DFT results

H_i defect in amorphous In-Ga-Zn oxide, cation ratio In:Ga:Zn = 1:2:1, E_F at the CBM, referenced to ½H2 | HSE06 (relaxed in HSE06) (remark: a learned potential made the glass; the activation energy is too high, to judge by measurements) | sample-to-sample standard deviation of the sum of the lowest formation energy and the long-range migration barrier, charge state +1 0.11 eV
an O vacancy in amorphous InGaZnO4 of low density (4.75 g/cm³), Fermi level at the conduction band minimum, against ½O2 | HSE06 (relaxed in HSE06) (remark: a learned potential made the glass; not checked against measurements) | sample-to-sample standard deviation of the sum of the lowest formation energy and the long-range migration barrier, charge state +2 0.18 eV
V_O defect in amorphous In-Ga-Zn oxide, In/Ga/Zn = 4/2/3, E_F at the CBM, referenced to ½O2 | HISS (remark: a learned potential made the glass; not checked against measurements) | sample-to-sample standard deviation of the sum of the lowest formation energy and the long-range migration barrier, charge state +2 0.21 eV
oxygen vacancy (V_O) in amorphous indium zinc oxide with In:Zn = 2:1, E_F at the CBM, referenced to ½O2 | HSE06 (relaxed in HSE06) (remark: a learned potential made the glass; not checked against measurements) | sample-to-sample standard deviation of the sum of the lowest formation energy and the long-range migration barrier, charge state +2 0.14 eV